DFT (PBEsol) gives V2WIn [P4/mmm] (remark: without LO-TO splitting) a highest optical phonon frequency at Γ of 279 cm⁻¹.
MACE-MPA-0 (machine-learned potential) gives RbTlSb₂S₄ [C2, monoclinic] (remark: doubtful: it relaxed to a cell whose proportions differ from the given one's by over 8%) a volume per atom of 33.2 Å³ per atom.
DFT (PBEsol) predicts that Ni₄Zn₃Al [I4/mmm, tetragonal] has a volume per atom of 11.5 Å³ per atom.
r2SCAN meta-GGA predicts that SrCa₂PbTeSe₃ [Pm, monoclinic] has a volume per atom of 29.8 Å³ per atom.
r2SCAN meta-GGA predicts that CdSiPBi [I2₁2₁2₁, orthorhombic] has a volume per atom of 26.7 Å³ per atom.
DFT (PBEsol) predicts that Sc₆Sn₂SiTe₃ [C2/m, monoclinic] has a volume per atom of 23.8 Å³ per atom.
DFT (PBEsol) predicts that Ac₄AsPH₄Br₂ [C2/m, monoclinic] has a CBM effective mass of 0.34 m_e.
DFT (PBEsol) gives BaCu₂O₄ [I4₁/a, tetragonal] a volume per atom of 13.1 Å³ per atom.